SiIN(CH₃)₂* → N(CH₃)₂* + SiI* on Si-terminated tetragonal MoSi₂(112) by harmonic transition-state theory on r2SCAN+rVV10//rev-vdW-DF2 (remark: the same calculation in rev-vdW-DF2 missed its lab check on barriers; the surface itself rearranges) -> log10 of the backward rate constant in s⁻¹ (300 °C, per site at unit coverages) 9.8
the reaction Mo((CH3)3CN)2(CH3)Cl* → Mo((CH3)3CN)2Cl* + CH3* on Mo(110) by harmonic transition-state theory on r2SCAN+rVV10//rev-vdW-DF2 (remark: the same calculation in rev-vdW-DF2 missed its lab check on barriers; further bonds break past the saddle) -> log10 of the backward rate constant in s⁻¹ (300 °C, per site at unit coverages) 8.6
the reaction Al(CH3)2I* → Al(CH3)2* + I* on Al-terminated γ-TiAl(110) by harmonic transition-state theory on r2SCAN+rVV10//rev-vdW-DF2 (remark: the same calculation in rev-vdW-DF2 missed its lab check on barriers; no saddle, as the path falls straight to the products; the slab's lower magnetic state isn't used; a reactant or product has no intact minimum; further bonds break past the saddle) -> log10 of the backward rate constant in s⁻¹ (300 °C, per site at unit coverages) 13.1
reaction CH3* → CH2* + H* on Al-terminated RuAl(100) precovered with 7.4 CH3 per nm², slab cell with a surface area of 1.07 nm² by harmonic transition-state theory on optB88-vdW//rev-vdW-DF2 (remark: the same calculation in rev-vdW-DF2 missed its lab check on clean surfaces' barriers) -> log10 of the backward rate constant in s⁻¹ (300 °C, per site at unit coverages) 4.0
loss of chlorine from Al(CH₃CH(CH₂)CH₃)2Cl* to form Al(CH₃CH(CH₂)CH₃)2* and Cl* on aluminum-terminated Al₃Ta(110) by harmonic transition-state theory on rev-vdW-DF2 (remark: this method missed its lab check on barriers) -> log10 of the backward rate constant in s⁻¹ (300 °C, per site at unit coverages) 11.6, log10 of the reaction probability per collision from the gas (300 °C) 0.0
reaction Al(N(CH3)3)* → Al* + N(CH3)3* on Rh(111) precovered with 9.9 AlCl per nm², slab cell with a surface area of 1.01 nm² by harmonic transition-state theory on r2SCAN+rVV10//rev-vdW-DF2 (remark: the same calculation in rev-vdW-DF2 missed its lab check on clean surfaces' barriers; the layer rearranges into a higher form than its reference, and a lower one may exist; the saddle has no imaginary mode on a rigid slab; the surface itself rearranges; the slab's lower magnetic state isn't used; may be too fast, as any rise to the separated fragments isn't counted) -> log10 of the backward rate constant in s⁻¹ (300 °C, per site at unit coverages) 1.4
the reaction TiBr4* → TiBr3* + Br* on Si-terminated C49-TiSi2(021) (axes a < c < b) by harmonic transition-state theory on optB88-vdW//rev-vdW-DF2 (remark: the same calculation in rev-vdW-DF2 missed its lab check on barriers; the surface itself rearranges; DFT didn't follow the whole path) -> log10 of the backward rate constant in s⁻¹ (300 °C, per site at unit coverages) 0.6
SiH₂(CH₃)₂* dissociation to SiH(CH₃)₂* + H* at the (0001) surface of ruthenium by harmonic transition-state theory on rev-vdW-DF2 (remark: this method missed its lab check on barriers; it probably has a faster way to split; no saddle was found on the path; a reactant or product has no intact minimum) -> log10 of the backward rate constant in s⁻¹ (300 °C, per site at unit coverages) 12.6